Simulation summary

* tetragonal (P42/nmc) HfO2 with Ti on 6.25% of the cation sites, clamped to the polar phase's (001) plane at -1% biaxial strain, in its own lowest orientation, one quasi-random Hf30Ti2O64 cell: r2SCAN+rVV10 (remark: the tetragonal cell is distorted, and is tetragonal only on average) Born effective charge Z* of Ti (average) 5.26 e, Born effective charge Z* of Hf (average) 5.23 e, Born effective charge Z* of O (average) -2.62 e
* tetragonal (P42/nmc) ZrO2 with Ti on 12.5% of the cation sites, clamped to the polar phase's (111) plane at -2% biaxial strain, in its own lowest orientation, one quasi-random Zr28Ti4O64 cell: r2SCAN+rVV10 (remark: the tetragonal cell is distorted, and is tetragonal only on average) Born effective charge Z* of Ti (average) 5.35 e, Born effective charge Z* of Zr (average) 5.43 e, Born effective charge Z* of O (average) -2.71 e
* tetragonal (P42/nmc) ZrO2 with Ti on 6.25% of the cation sites, clamped to the polar phase's (001) plane at -1% biaxial strain, in its own lowest orientation, one quasi-random Zr30Ti2O64 cell: r2SCAN+rVV10 Born effective charge Z* of Ti (average) 5.16 e, Born effective charge Z* of Zr (average) 5.47 e, Born effective charge Z* of O (average) -2.72 e